DFT-r2SCAN gives GaFeTi₂ (P4/mmm) an E_form of -0.4 eV per atom.
DFT-r2SCAN predicts that AlMoFe₂ (Fm3̄m) has an E_form of -0.1 eV per atom.
DFT-r2SCAN gives Pd₆HfMg₅ (Immm) an E_form of -0.7 eV per atom.
DFT-r2SCAN gives VMnTlSe₃ (Cmcm) an E_form of -0.8 eV per atom.
DFT-r2SCAN predicts that Ti2V3Ru (R-3m) has an E_form of -0.3 eV per atom.
r2SCAN+rVV10 predicts that Am(SO4)2·4H2O (Fddd) has an E_form of -1.5 eV per atom.
DFT-r2SCAN predicts that NbTa₄GeB₂ (I4/mcm) has an E_form of -0.7 eV per atom.
DFT-r2SCAN gives Zn₂LaSrSi₂ (P3̄m1) an E_form of -0.6 eV per atom.